Calculated properties

CrRh3As4 (space group Pm, No. 6); r2SCAN; density of electronic states g(E) within roughly 0.4 eV on either side of the Fermi level 0.425 states/eV per atom; spin polarization around the Fermi energy -25.63 %; max. atomic spin moment ms 2.235 μ_B
RbTaP2O8 (space group C2/m), neutral Ta interstitial, 36-atom cell; PBEsol; net spin magnetic moment per cell 1 μ_B; max. atomic spin moment ms 0.270 μ_B
Hf2GaC (space group R-3m), (11-20) surface, 4.9 Å film; PBEsol; density of electronic states g(E) within roughly 0.2 eV on either side of the Fermi level 0.690 states/eV per atom
MgCa3Sr (space group Pm-3m, No. 221); PBEsol+SOC; density of electronic states g(E) within roughly 0.4 eV on either side of the Fermi level 1.115 states/eV per atom